{"formula": "pristine am-InGaZnO4 surface", "case": "C atom (bonded to 3 H and Pt; one of 3 alike) of intact adsorbed Pt(MeCp)Me3, coverage 0.86 per nm²", "xc": "HSE06 ΔSCF on r2SCAN+rVV10 geometries", "remark": "not checked against measurements; one small patch, and a learned potential made the glass", "core-level C 1s binding-energy shift (relative to C bonded to 3 H and Pt in gaseous Pt(MeCp)Me3) [eV]": 0.78}